First-principles data

Li2CoTiO4 (C2/m); r2SCAN meta-GGA; maximum site-projected spin moment: 2.554 Bohr magnetons
W2MoSi6 (C222), (001) face, film thickness 19.8 Å; RPBE (remark: doubtful: it includes the strain energy of another functional's geometry); surface energy per unit area: 1.93 J m⁻²